Within BEEF-vdW, Pt7Ge4 in Imm2 (remark: doubtful: it includes the strain energy of another functional's geometry) is found to have a ΔEf of -0.23 eV per atom.
Within r2SCAN, CdHgZn2Te4 in Pmm2 (Pm order with 62% unlike pairs) is found to have a relative energy taking the Pm atomic ordering with 46% unlike-species pairs as zero of 2.727 meV per atom.